DFT results

With ωB97X-D3(BJ), we obtain for gaseous MgBr(NH2)⁻ (doublet, anion of: amidobromomagnesium) a distance between the magnesium and bromine atoms of 2.486 Å, a distance between the magnesium and nitrogen atoms of 1.945 Å and a Br–Mg–N interatomic angle of 116 °.
With PBE0-D3(BJ), we obtain for gaseous MgBr2 a d(Mg-Br), centre to ligand of 2.314 Å, an IAO atomic charge at the Mg centre of 1.53 e and a QTAIM atomic charge q(Mg) at the central atom of 1.66 e.